Computed values

Q: What does MACE-MPA-0+D3(BJ) (machine-learned potential) give for MgHgZn3S3Te2 (Cm)?
A: The incompressibility is 54 GPa.